Computed values

tetragonal MgO (P42/mnm), uniaxial strain ∥ [110]: -1.5%, transverse dimensions constant by DFT-PBEsol -> energy relative to the unstrained cell 1.670 meV/atom, uniaxial stress, positive in tension -2.747 GPa
Ti3TaNb2W3Al3 (Imm2), -1% biaxial strain in the (001) plane by DFT (r2SCAN) -> energy relative to the unstrained cell 1.648 meV/atom, mean in-plane stress, positive in tension -1.599 GPa
monoclinic Ga2Al3As5 (Cm), -2.4% uniaxial strain parallel to [100] by DFT (LDA) -> energy relative to the unstrained cell 5.222 meV/atom, uniaxial stress, positive in tension -3.102 GPa
tetragonal In2BP3 (I-4m2), uniaxial strain ∥ [001]: +3%, transverse dimensions constant by DFT-PBEsol -> energy relative to the unstrained cell 8.335 meV/atom, uniaxial stress, positive in tension 4.502 GPa
fcc Ca (Fm-3m), +3% uniaxial strain parallel to [111] by MACE-MPA-0 (machine-learned potential) -> energy relative to the unstrained cell 4.252 meV/atom, uniaxial stress, positive in tension 1.051 GPa
tetragonal Li2PbGeS4 (I-42m), -2.4% uniaxial strain parallel to [001] by DFT-PBEsol -> energy relative to the unstrained cell 1.458 meV/atom, uniaxial stress, positive in tension -1.003 GPa
rhombohedral Ga2PSb (R3m), +2.4% equibiaxial strain in (0001), other strain components zero by MACE-MPA-0 (machine-learned potential) -> energy relative to the unstrained cell 11.71 meV/atom, mean in-plane stress, positive in tension 2.970 GPa
orthorhombic Sr2OIBr (Ima2), (100) in-plane biaxial strain of -0.75% by r²SCAN+SOC -> energy relative to the unstrained cell 0.457 meV/atom, mean in-plane stress, positive in tension -0.334 GPa
tetragonal Ga2AlP2As (I-4m2), (001) in-plane biaxial strain of -1.5% by r²SCAN-L -> energy relative to the unstrained cell 5.273 meV/atom, mean in-plane stress, positive in tension -2.030 GPa
trigonal HfSn2O6 (P-31m), +2.4% uniaxial strain parallel to [0001] by N12 -> energy relative to the unstrained cell 3.228 meV/atom, uniaxial stress, positive in tension 3.901 GPa
tetragonal MgAg2SnSe4 (I-42m), (100) in-plane biaxial strain of -0.5% by DFT (r2SCAN) -> energy relative to the unstrained cell 0.156 meV/atom, mean in-plane stress, positive in tension -0.188 GPa
trigonal CdZn3S3Te (P3m1), -1.5% uniaxial strain parallel to [1-100] by DFT (r2SCAN) -> energy relative to the unstrained cell 1.161 meV/atom, uniaxial stress, positive in tension -1.064 GPa